DFT results

* hexagonal CW (space group P-6m2), WC-type structure, under a constant hydrostatic pressure of 4 GPa, in shear on (0001) along [1-100], other stresses relaxed, stress and strain counted from the hydrostatic state: r²SCAN volume strain ε<sub>V</sub> under 15.7% applied shear strain 1.7 %, volume strain ε<sub>V</sub> under 17.5% applied shear strain 2.2 %, volume strain ε<sub>V</sub> under 21% applied shear strain 3.2 %
* tetragonal Al<sub>3</sub>Ta (space group I4/mmm), D022 structure, under a constant hydrostatic pressure of 8 GPa, in shear on (001) along [010], other stresses relaxed, stress and strain counted from the hydrostatic state: r²SCAN volume strain ε<sub>V</sub> under 21% applied shear strain 3.2 %